| formula | space group | theory | result |
|---|---|---|---|
| Sr2MnBi2 | P-6m2 | r2SCAN meta-GGA | total magnetic moment per atom 0.00 Bohr magnetons per atom |
| HgPrTe3Tl | P63mc, no. 186 | r²SCAN+rVV10 | E_form -0.86 eV atom⁻¹ |